* Zr in siliceous STF zeolite containing 0 Ge: r2SCAN-D4 binding of H2O 96.7 kJ/mol, binding of CH3CN 119 kJ/mol, density 1.78 g/cm³, largest sphere that passes 4.7 Å